Computed values

GGA-PBEsol predicts that scandium-site hafnium (site 1 of 2) in trigonal ordered Sc0.5Al0.5N in P-3m1, #164 (1/12 substitution) (remark: doubtful: it includes the strain energy of another functional's geometry) has a substitution energy E_sub of -0.3 eV.
GGA-PBE gives gallium-site germanium in tetragonal Pt6GaBi in P4/mmm, #123 (1/4 substitution) a substitution energy E_sub of 0.7 eV.
PBE+D3(BJ) predicts that selenium-site antimony (site 2 of 3) in trigonal ordered GeS1.4Se0.6 in P3m1, #156 (1/12 substitution) has a substitution energy E_sub of 0.2 eV.
GGA-PBE gives nitrogen-site oxygen (next to 4 Ge) in rhombohedral ordered Sn0.5Ge2.5N4 in R-3m, #166 (1/16 substitution) a substitution energy E_sub of -1.7 eV.
GGA-PBEsol gives oxygen-site nitrogen (next to 1 Ga) in monoclinic Sc2InGaO6 in Cm, #8 (1/18 substitution) (remark: doubtful: it includes the strain energy of another functional's geometry) a substitution energy E_sub of 5.1 eV.
GGA-PBEsol predicts that aluminum-site germanium in wurtzite aluminum monophosphide (1/18 substitution) has a substitution energy E_sub of 1.7 eV.
DFT-LDA gives lithium-site cadmium in tetragonal LiZrSiP in P4/nmm, #129 (1/8 substitution) a substitution energy E_sub of 1.5 eV.
vdW-DF-cx gives silicon-site boron in monoclinic SiS2 (silicon(IV) sulfide) in P21/c, #14 (1/12 substitution) (remark: doubtful: it includes the strain energy of another functional's geometry) a substitution energy E_sub of 1.8 eV.
MACE-MPA-0+D3(BJ) (machine-learned potential) gives aluminum-site germanium (site 2 of 2) in tetragonal InGaAl2N4 in I-4, #82 (1/8 substitution) a substitution energy E_sub of 2.6 eV.
GGA-PBEsol gives molybdenum-site antimony in hexagonal MoC (molybdenum monocarbide) in P63/mmc, #194 (1/18 substitution) (remark: doubtful) a substitution energy E_sub of 5.0 eV.
PET-OMat-S (machine-learned potential) predicts that aluminum-site mercury in rhombohedral AlBSb2 in R3m, #160 (1/7 substitution) has a substitution energy E_sub of 0.8 eV.
GGA-PBEsol gives nitrogen-site carbon (site 2 of 6) in monoclinic ordered Ga0.5Al0.5N in Cm, #8 (1/12 substitution) a substitution energy E_sub of 4.1 eV.
DFT-LDA gives oxygen-site nitrogen (next to 1 Nb and 2 Ta) in orthorhombic TaNbO5 in Pmc21, #26 (1/20 substitution) (remark: doubtful: it includes the strain energy of another functional's geometry) a substitution energy E_sub of 4.2 eV.
GGA-PBE predicts that germanium-site aluminum in orthorhombic HfGeO4 (hafnium germanate) in Cmmm, #65 (1/4 substitution) has a substitution energy E_sub of -1.8 eV.
PET-OMAD-S (machine-learned potential) predicts that tin-site gallium in rhombohedral CdSnSb2 in R3m, #160 (1/7 substitution) has a substitution energy E_sub of -0.1 eV.
GGA-PBE predicts that tungsten-site antimony in a sheet of WTe2 (tungsten(IV) telluride) (1/12 substitution) (remark: doubtful: it includes the strain energy of another functional's geometry) has a substitution energy E_sub of 2.4 eV.
DFT-LDA predicts that carbon-site phosphorus in trigonal Nb2WCN2 in P3m1, #156 (1/4 substitution) (remark: doubtful: it includes the strain energy of another functional's geometry) has a substitution energy E_sub of 1.1 eV.
vdW-DF-C09 predicts that silicon-site aluminum (site 3 of 4) in triclinic ordered Si0.5Ge0.5 in P1, #1 (1/16 substitution) (remark: doubtful: it includes the strain energy of another functional's geometry) has a substitution energy E_sub of 0.6 eV.
GGA-PBE predicts that lead-site gold (site 1 of 3) in triclinic PbSnSe2 in P1, #1 (1/6 substitution) (remark: doubtful: it includes the strain energy of another functional's geometry) has a substitution energy E_sub of 1.7 eV.
RPBE predicts that rhenium-site silver in hexagonal Re2C in P63/mmc, #194 (1/16 substitution) (remark: doubtful: it includes the strain energy of another functional's geometry) has a substitution energy E_sub of 4.6 eV.
PBE+D3(BJ) predicts that Cl substituting for S in TaWSSe3 in P3m1 (1 in 4) has a substitution energy E_sub of -0.4 eV.
SevenNet-l3i5 (machine-learned potential) predicts that Zn substituting for Hg in defect chalcopyrite HgGa2S4 in I-4 (1 in 5) has a substitution energy E_sub of -1.3 eV.
DFT-LDA gives selenium-site sulfur (site 2 of 3) in monoclinic ordered CdSe0.75Te0.25 in Cm, #8 (1/12 substitution) (remark: doubtful: it includes the strain energy of another functional's geometry) a substitution energy E_sub of -0.2 eV.
PET-OMat-S+D3(BJ) (machine-learned potential) gives silicon-site boron in rhombohedral ordered Ge1.5Si1.5N4 in R3, #146 (1/6 substitution) a substitution energy E_sub of 2.6 eV.
vdW-DF-C09 predicts that silicon-site cobalt (site 1 of 3) in monoclinic ordered Sn0.25Si0.25Ge0.5 in Pm, #6 (1/6 substitution) (remark: doubtful: it includes the strain energy of another functional's geometry) has a substitution energy E_sub of 1.3 eV.
PET-OMat-S (machine-learned potential) predicts that molybdenum-site antimony (site 4 of 4) in trigonal Mo2S2SeTe in P3m1, #156 (1/12 substitution) (remark: doubtful: it includes the strain energy of another functional's geometry) has a substitution energy E_sub of 4.1 eV.
MACE-MPA-0 (machine-learned potential) gives indium-site silicon (site 1 of 2) in trigonal ordered In0.5Ga0.5P in P3m1, #156 (1/8 substitution) a substitution energy E_sub of 0.4 eV.
PET-OMat-S (machine-learned potential) gives nitrogen-site arsenic in 2H-aluminium nitride (1/18 substitution) a substitution energy E_sub of 5.3 eV.
PET-OMAD-S (machine-learned potential) predicts that indium-site magnesium in Heusler LuAu2In (1/8 substitution) has a substitution energy E_sub of -0.4 eV.
GGA-PBE predicts that Hg substituting for In (site 1 of 2) in InGaAlN3 in P3m1 (1 in 6) (remark: doubtful: it includes the strain energy of another functional's geometry) has a substitution energy E_sub of 2.8 eV.
PBE+D3(BJ) gives molybdenum-site antimony in trigonal WMoS3Se in P3m1, #156 (1/4 substitution) a substitution energy E_sub of 5.4 eV.
rVV10 predicts that tellurium-site iodine in monoclinic Ge4S2SeTe in Pm, #6 (1/4 substitution) has a substitution energy E_sub of 0.1 eV.